Calculated properties

With transition-state theory on r2SCAN+rVV10, we obtain for the reaction GaCl3 → GaCl2* + Cl* at a full inhibitor layer of (dimethylamino)trimethylsilane (bound by SiMe3(NMe2) + H* → SiC3H9* + C2H7N; 2.5 per nm²) on amorphous HfO₂ surface bearing 6.7 OH groups per nm² (surface cell area 1.19 nm², p = 10 Pa) (remark: not checked against measurements; one patch of a glass that a learned potential made; the product can fall back, so it assumes a further step that takes 1 s; with estimated vibrations) a log₁₀ of the net reaction rate per surface site (s⁻¹) at 250 °C, side reactions ignored of -11.7 and a log₁₀ of the net reaction rate per surface site (s⁻¹) at 350 °C, side reactions ignored of -9.8.